Calculated properties

a-TiO2 (4.1 OH/nm²), H2O adsorbed on a full inhibitor layer of bis(dimethylamino)dimethylsilane (bound by SiMe2(NMe2)2 + H* → SiC4H12N* + C2H7N; 2.0 per nm²), surface cell area 1.46 nm², p = 10 Pa by transition-state theory on optB88-vdW//r²SCAN+rVV10 (remark: r2SCAN+rVV10 missed its lab check on layers' densities and losses; one patch of a glass that a learned potential made) → common logarithm of the fraction of sites occupied by the intact molecule at equilibrium at 250 °C, disregarding reactions -6.6
amorphous Si3N4 with surface densities of 4.3 NH2 and 4.3 NH per nm², tricarbonyl(trimethylenemethane)ruthenium adsorbed on a full inhibitor layer of methanesulfonic acid (bound by MeSO3H + NH2* → CH3SO3* + NH3; 3.4 per nm²), less one molecule per cell,, surface cell area 1.16 nm², p = 10 Pa by transition-state theory on optB88-vdW//r²SCAN+rVV10 (remark: not checked against measurements; one patch of a glass that a learned potential made; the slab has a lower form; with estimated vibrations) → common logarithm of the fraction of sites occupied by the intact molecule at equilibrium at 250 °C, disregarding reactions -6.4
clean W(110) surface, diethyl sulfide adsorbed, surface cell area 1.13 nm², p = 10 Pa by transition-state theory on r²SCAN+rVV10 → common logarithm of the fraction of sites occupied by the intact molecule at equilibrium at 250 °C, disregarding reactions 0.0
clean Mo(110) surface, bis(tert-butylimido)bis(dimethylamido)molybdenum adsorbed on a full inhibitor layer of aniline (bound by aniline → C6H6N* + ½ H2; 2.6 per nm²), less one molecule per cell,, surface cell area 1.54 nm², p = 10 Pa by transition-state theory on optB88-vdW//r²SCAN+rVV10 (remark: not checked against measurements; with estimated vibrations) → common logarithm of the fraction of sites occupied by the intact molecule at equilibrium at 250 °C, disregarding reactions -5.0
amorphous SiO2 with 4.1 OH per nm², isopropoxodimethylaluminium adsorbed on a full inhibitor layer of bis(dimethylamino)dimethylsilane (bound by SiMe2(NMe2)2 + H* → SiC4H12N* + C2H7N; 2.1 per nm²), less one molecule per cell,, 1.45 nm² cell, gas at 10 Pa by transition-state theory on ωB97M-V//r²SCAN+rVV10 (remark: not checked against measurements; one patch of a glass that a learned potential made; the reference layer relaxed to a lower form; the slab has a lower form; with estimated vibrations) → common logarithm of the fraction of sites occupied by the intact molecule at equilibrium at 250 °C, disregarding reactions -0.4
clean CoSi2(111) whose top three atomic planes are Si, Co and Si, in that order, tetrakis(dimethylamido)hafnium adsorbed, surface cell area 1.10 nm², p = 10 Pa by transition-state theory on rev-vdW-DF2//r²SCAN+rVV10 (remark: not checked against measurements) → common logarithm of the fraction of sites occupied by the intact molecule at equilibrium at 250 °C, disregarding reactions 0.0
a-Al2O3 (7.2 OH/nm²), SiCl4 adsorbed, surface cell area 1.11 nm², p = 10 Pa by transition-state theory on optB88-vdW//r²SCAN+rVV10 (remark: not checked against measurements; includes a surface proton's move; one patch of a glass that a learned potential made; the slab has a lower form) → common logarithm of the fraction of sites occupied by the intact molecule at equilibrium at 250 °C, disregarding reactions -5.8
clean Cu(111) surface, HfCl4 adsorbed on a full inhibitor layer of 1-octanethiol (bound by OctSH → C8H17S* + ½ H2; 6.1 per nm²), surface cell area 1.48 nm², p = 10 Pa by transition-state theory on r²SCAN+rVV10 (remark: not checked against measurements; with estimated vibrations) → common logarithm of the fraction of sites occupied by the intact molecule at equilibrium at 250 °C, disregarding reactions -10.7
bare NiAl(110), Mo(CO)6 adsorbed, 0.92 nm² cell, gas at 10 Pa by transition-state theory on optB88-vdW//r²SCAN+rVV10 (remark: not checked against measurements) → common logarithm of the fraction of sites occupied by the intact molecule at equilibrium at 250 °C, disregarding reactions -11.7
bare C54-TiSi2(001), H2 adsorbed, 1.57 nm² cell, gas at 10 Pa by transition-state theory on optB88-vdW//r²SCAN+rVV10 (remark: not checked against measurements; the slab has a lower form) → common logarithm of the fraction of sites occupied by the intact molecule at equilibrium at 250 °C, disregarding reactions -6.9
clean Co(0001) surface, MoCl5 adsorbed on a full inhibitor layer of acetylacetone (enol) (bound by Hacac → C5H7O2* + ½ H2; 2.7 per nm²), less one molecule per cell,, surface cell area 1.47 nm², p = 10 Pa by transition-state theory on r²SCAN+rVV10 (remark: not checked against measurements; the inhibitors move aside, over an unknown barrier; with estimated vibrations) → common logarithm of the fraction of sites occupied by the intact molecule at equilibrium at 400 °C, disregarding reactions 0.0
clean Ru(0001) surface, tetrakis(dimethylamido)hafnium adsorbed on a full inhibitor layer of diethyl sulfide (bound by Et2S → C2H5S* + C2H5*; 2.5 per nm²), less one molecule per cell,, surface cell area 1.57 nm², p = 10 Pa by transition-state theory on rev-vdW-DF2//r²SCAN+rVV10 (remark: not checked against measurements; with estimated vibrations) → common logarithm of the fraction of sites occupied by the intact molecule at equilibrium at 250 °C, disregarding reactions -6.3
amorphous HfO2 with 6.7 OH per nm², tetrakis(dimethylamido)hafnium adsorbed on a full inhibitor layer of (dimethylamino)trimethylsilane (bound by SiMe3(NMe2) + H* → SiC3H9* + C2H7N; 2.5 per nm²), 1.19 nm² cell, gas at 10 Pa by transition-state theory on HSE06-D3(BJ)//r²SCAN+rVV10 (remark: not checked against measurements; one patch of a glass that a learned potential made; with estimated vibrations) → common logarithm of the fraction of sites occupied by the intact molecule at equilibrium at 250 °C, disregarding reactions -5.9
bare TiN(100), bis(ethylcyclopentadienyl)ruthenium adsorbed on a full inhibitor layer of 1,3-dimethylimidazol-2-ylidene (bound by IMe → C5H7N2* + ½ H2; 3.4 per nm²), less one molecule per cell,, 1.78 nm² cell, gas at 10 Pa by transition-state theory on optB88-vdW//r²SCAN+rVV10 (remark: not checked against measurements; with estimated vibrations) → common logarithm of the fraction of sites occupied by the intact molecule at equilibrium at 250 °C, disregarding reactions -4.0
Cu2O(100) with a bridging OH density of 5.6 nm⁻², as a model of the native oxide on Cu, HfCl4 adsorbed on a full inhibitor layer of ethanol (bound by EtOH + OH* → C2H5O* + H2O; 5.6 per nm²), less one molecule per cell,, surface cell area 1.43 nm², p = 10 Pa by transition-state theory on r²SCAN+rVV10 (remark: not checked against measurements; with estimated vibrations) → common logarithm of the fraction of sites occupied by the intact molecule at equilibrium at 250 °C, disregarding reactions -3.6